Computed values

Calculations on a (210) slab of BeRh (space group Pm$\bar{3}$m, #221) with r2SCAN meta-GGA yield a surface energy of 2.54 J/m2. Calculations on Zn$_{12}$Mg$_{3}$GeF$_{32}$ (space group Cmmm, #65) with HSE06 hybrid DFT yield a calculated band gap with spin-orbit coupling of 4.48 eV.